Computed values

r2SCAN on r2SCAN+rVV10 geometries gives a free-standing (-111) film of 6 cation layers cut from monoclinic (P21/c) Hf0.5Zr0.5O2 (Hf and Zr in alternate planes, with 2 H2O taken up on each face, doped with 2 Y for Hf and 1 O vacancy per 44 Å² cell, dopants in the second cation layer at the face with the higher vacuum level before doping) (remark: not checked against measurements) a doping reaction energy (reactant: bixbyite Y2O3, by-product: monoclinic HfO2) of 0.566 eV per Y.

HSE06 on r2SCAN geometries predicts that an O vacancy with one H 3.4 Å away (charge 0; as H on metal; the missing O was bonded to 2 In and 2 Ga; the metals nearest to the vacant site are Ga at 1.9 Å, In at 2.0 Å, Zn at 2.2 Å, Ga at 2.9 Å and Zn at 3.7 Å) in amorphous 3:2:1 indium-gallium-zinc oxide (remark: not checked against measurements; a learned potential made the glass; this form is never the stable one in HSE06) has a root-mean-square width of the entire electron spin resonance spectrum arising from indium, gallium and hydrogen hyperfine interactions of 69.9 mT, a standard deviation of the full EPR spectrum due to In, Ga and H hyperfine splittings excluding the largest-contributing nucleus of 42.3 mT and a spin participation ratio (as a fraction of a cell of about 170 atoms) of 0.037.

HSE06-D3//r2SCAN+rVV10 predicts that SiH3(NiPr2) adsorbate on a hydroxylated monoclinic HfO2(001) surface with a bridging OH coverage of 7.6 per nm² (associative (non-dissociative) adsorption at 0.95 nm⁻²) (remark: not checked against measurements) has a binding energy to the surface (negative if bound) of -1.26 eV.

r²SCAN gives an O atom (bonded to 3 Ga; 3.20 Å from the defect) at interstitial H (charge -1; as a hydroxyl; nearest metals Ga at 2.4 Å, Ga at 2.7 Å, Ga at 2.7 Å, Zn at 2.7 Å and Zn at 2.7 Å) in amorphous 1:3:2 indium-gallium-zinc oxide (remark: such values missed their lab check; a learned potential made the glass; metals trap two of the electrons, and in HSE06 such forms are almost never as stable as charge +1; includes a lasting rearrangement of the glass) a ¹⁷O QCC (C_Q) of 5.45 MHz and an asymmetry parameter of the nuclear quadrupole interaction of 0.33.

rev-vdW-DF2 gives TaI5 adsorbed on the Si-terminated TaSi2(10-12) surface precovered with 11.8 Si atoms/nm² (supercell area of 1.53 nm²) (remark: this method missed its lab check on clean surfaces; an adsorbed state may be short-lived) a ΔE_ads (negative for stable adsorption) of -2.15 eV.

rev-vdW-DF2 gives Sc(Me-amd)Cp2 adsorbed on Al/Sc-terminated Al3Sc(111) precovered with 10.3 Sc per nm² (2.03 nm² cell, Me-amd: N,N'-dimethylacetamidinate) (remark: this method missed its lab check on clean surfaces; the program warned about an electronic state; an adsorbate's ring lies on the surface, and has nearly left its metal; an adsorbed state may be short-lived; it may split as it lands; it binds differently on the clean surface) a shift in adsorption energy vs. the clean surface (positive if weaker) of -2.93 eV.

LAK + defect scattering theory predicts that the vacancy–N complex (v(Cu)–N(i)) in copper (space group #225) has a dρ_0/dc (c → 0) of 10.1 μΩ cm per at.%.

HISS predicts that the Cl–As complex (Cl(C)–As(Si)) in 4H-carborundum (at the h site of Si and the k site of C, spin moment 1 μB in charge state +3 and 0 μB in charge state +2) (remark: the pair isn't bound at some charges; such barriers missed their lab check, and real ones can be far lower) has a classical thermal barrier for hole capture from the 1D configuration-coordinate model, starting charge state +2 of 0.18 eV and a Marcus hole-capture barrier, q = +2 of 0.16 eV.

r2SCAN+rVV10 with HSE06 band edges predicts that an As substitutional on Zn in ordered Mg0.5Zn0.5Se (space group #115) (atomically ordered alloy) has a q_min (lowest stable charge state) of -1 e.

rev-vdW-DF2 gives SiF2CH3 on Si/Ti-terminated Ti5Si3(0001) (remark: the program warned about an electronic state) a closest Si(ads)–Ti(surf) contact of 2.60 Å, a closest F(ads)–Ti(surf) contact of 2.27 Å, an intra-adsorbate C–H bond length of 1.10 Å, an intra-adsorbate C–Si bond length of 1.88 Å and an intra-adsorbate Si–F bond length of 1.69 Å.

r²SCAN predicts that a Br substitutional on N in ordered Sc0.125Al0.875N (space group #8) (chemically ordered alloy, 2a site, 4 Al neighbors, mean bond length 1.94 Å) has a closest bromine–aluminum distance, charge state +2 of 2.39 Å, a bromine displacement from the lattice site in the +2 charge state of 0.10 Å, a closest bromine–aluminum distance, charge state +1 of 2.40 Å and a bromine displacement from the lattice site in the +1 charge state of 0.09 Å.

HSE06 predicts that a N substitutional on O in monoclinic zirconium(IV) oxide (space group #14) (O site type: 3 × Zr at mean 2.09 Å, spin polarization 1 μB at q = +4 and 0 μB at q = +3, metastable minimum used for q = +3) (remark: it has rearranged away from the named sites; one charge is never the lowest (negative U); such values missed their lab check) has a full width at half maximum of the emission band at 0 K for electron capture at charge +4 of 0.52 eV.

r2SCAN ΔSCF on r2SCAN+rVV10 geometries predicts that a surface Ir atom (bonded to 9 Ir, and to N of the adsorbate; 1.2 Å below the adsorbate-free surface's top heavy atom) beside intact adsorbed MeNH2 on Ir(111)-(2×2) with 0.25 ML of O in fcc sites (adsorption density 0.98 nm⁻²) (remark: its lab check passed, but had no case like this) has an Ir 4f7/2 BE (vs. E_F, one-point calibration to experiment) of 60.55 eV, a ΔBE(Ir 4f7/2) vs. the substrate peak of -0.26 eV, an Ir 4f7/2 core-level shift excluding final-state screening, relative to the same line of the substrate of -0.38 eV and a final-state (screening) contribution to the Ir 4f7/2 binding energy shift from the substrate line of 0.12 eV.

LAK on r2SCAN geometries gives an O atom (bonded to 1 In and 2 Ga; 2.38 Å from the defect) at an O vacancy (charge 0; the missing O was bonded to 2 In, 1 Ga and 1 Zn; nearest metals Zn at 1.4 Å, In at 1.8 Å, In at 2.3 Å, Ga at 2.7 Å and Ga at 3.8 Å) in amorphous 2:3:1 indium-gallium-zinc oxide (remark: such values missed their lab check; a learned potential made the glass) a ¹⁷O QCC (C_Q) of 5.31 MHz.

HSE06 ΔSCF on r2SCAN+rVV10 geometries gives a C atom (in C4H12NSi; bonded to 3 H and C; one of 2 alike) of the adsorbed product of the step O-H* + SiH2(NEt2)2 → O-SiH2(NEt2)* + HNEt2 on chlorinated α-Al2O3(0001) surface with 5.1 nm⁻² terminal Cl and 5.1 nm⁻² bridging OH (adsorption density 0.73 nm⁻²) (remark: its lab check passed, but had no case like this; the product may have lower forms) a binding energy E_b of the carbon 1s level with respect to the vacuum level of the surface without adsorbates (calibrated to one measured line) of 290.62 eV.

PBEsol predicts that the band of the Mo-C stretch of C bonded to Mo and O (the higher in wavenumber of 2 such; one mode per cell) at the reacting site after the step Mo(CO)6 → Mo(CO)5* + CO on β-Si3N4(0001) with 6.0 NH2 and 6.0 NH per nm² (1.5 nm² cell) (remark: not checked against measurements; the product may have lower forms) has an IR intensity per cell from the dynamic dipole normal to the surface of 0.0 km/mol.

r2SCAN+rVV10 on rescaled PBEsol geometries predicts that the (5 3 -1) surface plane of elemental rhodium (space group #225) (vicinal to (110), no surface reconstruction) (remark: not checked against measurements; run without spin, though a magnetic state lies lower) has a WF of 4.68 eV.

RPBE ΔSCF on r2SCAN+rVV10 geometries predicts that an F atom (bonded to Hf; accepting an H bond from N; one of 4 alike) of intact adsorbed HfF4 on (111) surface of TiN with a full NH overlayer where the next nitrogen layer would lie (adsorption density 1.08 nm⁻²) (remark: not checked against measurements; an idealized termination) has a ΔBE(F 1s) vs. F bonded to Hf in HfF4(g) (adsorbate-free surface work function Φ added) of -6.42 eV.

DD-r2SCAN predicts that Al on Si's site next to Ga on Si's site in diamond cubic Si (space group Fd-3m) (net spin 1 μB at charge -1 and 0 μB at charge -2) (remark: the pair isn't bound at some charges; such barriers missed their lab check, and real ones can be far lower) has a classical e⁻ capture barrier (CCD curve crossing, q_initial = -1) of 0.00 eV, an electron capture barrier from Marcus theory (initial charge state -1) of 0.00 eV and a Marcus hole-capture barrier, q = -2 of 0.69 eV.

RPBE predicts that an individual Fe atom on the (100) surface of Pd (remark: the same calculation in r2SCAN+rVV10 missed its lab check on barriers; the slab's magnetism may be an artefact) has a minimum activation energy for surface diffusion by hopping of 1.014 eV and an E_a for exchange with a surface atom of 0.515 eV.

r2SCAN ΔSCF on r2SCAN+rVV10 geometries gives an O atom (in C4H9O2Sb; bonded to C and Sb; accepting an H bond from O; one of 2 alike) of the adsorbed product of the step O-Sb(OEt)2* + H → O-Sb(OEt)(OCHMe)* + H2 (earlier: Sb(OEt)3 binds at O-H and loses OEt as EtOH) on α-cristobalite SiO2(101) slab with single (Q3) silanols at a coverage of 4.9 nm⁻² (adsorption density 0.61 nm⁻²) (remark: its lab check passed, but had no case like this; the product may have lower forms) an O 1s core-level shift excluding final-state screening, relative to the same line of the substrate of -0.05 eV.

RPBE gives diffusion of the interstitial H along the Σ9 (221)[1-10] symmetric tilt grain boundary in fluorite CoSi2 (remark: not checked against measurements) a migration activation energy E_a,m parallel to [1-10] of 0.59 eV, a migration activation energy E_a,m parallel to [11-4] of 0.79 eV, a migration barrier along the easiest direction, referenced to bulk of 0.37 eV and a migration barrier in the easiest direction minus the bulk's, plus the segregation energy of -0.26 eV.

r2SCAN with HSE06 band edges + a hydrogenic model with r2SCAN's band mass predicts that a Zn substitutional on Ga in ordered Ga0.875Al0.125As (space group #216) (ordered alloy, 24g site, 4 As nearest neighbours at a mean 2.46 Å, under the growth conditions most favourable to the defect, Δμ_Zn = -0.22 eV, Δμ_Ga = -0.68 eV) (remark: not checked against measurements) has a defect formation energy at the valence band maximum (q = 0) of 0.56 eV.

RPBE//rev-vdW-DF2 gives H2 on Co/Si-terminated CoSi(100) with 13.7 preadsorbed Si atoms per nm² (supercell area of 1.17 nm²) (remark: the same calculation in rev-vdW-DF2 missed its lab check on clean surfaces; it binds differently on the clean surface) a shift in adsorption energy vs. the clean surface (positive if weaker) of 0.45 eV.

vdW-DF2 predicts that Me3In on the clean (110) face of RuO2 (associative (non-dissociative) adsorption at 0.85 nm⁻²) (remark: the same calculation in r2SCAN+rVV10 missed its lab check; at best metastable, as a reacted form is lower in r2SCAN+rVV10) has a binding energy to the surface (negative if bound) of -1.01 eV.

HSE06 predicts that Hf0.5Zr0.5O2:Mg,Ta (6.25 and 12.5 cat%, respectively) in the monoclinic P21/c phase (zero stress, one Hf13Zr13Ta4Mg2O64 special quasirandom structure (SQS)) has a one third of the trace of the static dielectric tensor at fixed strain of 18.8, a minimum principal static dielectric constant (clamped, constant strain) of 15.8, an intermediate principal static κ at fixed strain of 19.4 and a maximum principal static dielectric constant, strain-clamped of 21.3.

optB86b-vdW on r2SCAN geometries predicts that Os diffusion via vacancies in vanadium aluminium carbide (space group #194) (occupying the Al lattice site, associated with a missing Al atom) (remark: not checked against measurements) has a solute–vacancy binding energy (positive = attractive) of -0.02 eV.

r2SCAN+rVV10 gives the reaction AlMe3 → AlMe2* + Me* (dissociative adsorption) on uncovered Al(111) surface (1.10 nm² supercell) a ZPE correction to the activation barrier, relative to the adsorbed state of 0.00 eV, a zero-point energy correction to the transition-state energy relative to the separated reactants of 0.03 eV, a ZPE shift of the initial-state adsorption energy (before reaction) of 0.03 eV and a ZPE correction to the reaction energy, separated reactants → product of 0.02 eV.

rev-vdW-DF2//r2SCAN+rVV10 predicts that Pt(MeCp)Me3 adsorbed on amorphous InGaZnO4 with 6.9 OH per nm² (associative (non-dissociative) adsorption at 0.86 nm⁻²) (remark: not checked against measurements; partly dissociated, with a bond stretched by over 18%; one small patch, and a learned potential made the glass; the surface is metastable, as it has a lower form; a bond of the surface opens) has a binding energy to the surface (negative if bound) of -0.71 eV.

r²SCAN gives substitutional In on an Hf site near the amorphous HfO2/amorphous In2O3 interface (interface 1, depth 2.2 Å into a-HfO2, 6 oxygen neighbors) (remark: one site in one model; involves a charge at which the stack's own anions bond to each other; the same calculation in HSE06 missed its lab check) a Fermi level above the amorphous In2O3 VBM at which charge states +1 and -1 have equal formation energy of 0.59 eV.

optB86b-vdW on r2SCAN geometries predicts that solute Os atoms in ditantalum carbide (space group #164) (chemical potentials bounded by the elemental phases or spontaneous vacancy formation, competing compounds not considered) (remark: the same calculation in r2SCAN missed its lab check) has an equilibrium E_a for Ta-vacancy-assisted diffusion from the ground-state site, Ta-rich of 8.27 eV and an equilibrium activation energy Q for diffusion via Ta vacancies in the C-rich limit, measured from its lowest-energy site of 7.27 eV.

HSE06 predicts that a Ga vacancy in the interface region of an Al2O3 overlayer on Ga-terminated GaAs(001) (site 3.2 Å inside GaAs from interface 1, where the upper (001) face of GaAs, terminated by cations, meets Al2O3, with 4 As nearest neighbours) (remark: one site in one model; a metastable level; includes a wider rearrangement of the stack; the defect moves or rebonds away from this site; not converged with the cell's size; this method missed its lab check) has a Fermi level above the amorphous Al2O3 VBM at which charge states +2 and +1 have equal formation energy of 2.88 eV, a (+2/+1) charge transition level below the CBM of amorphous Al2O3 of 2.55 eV, a +1/0 CTL relative to the GaAs VBM of 1.21 eV, an E_c − E(+1/0), GaAs of 0.04 eV, a Fermi level above the amorphous Al2O3 VBM at which charge states +1 and 0 have equal formation energy of 3.96 eV and a (+1/0) charge transition level below the CBM of amorphous Al2O3 of 1.48 eV.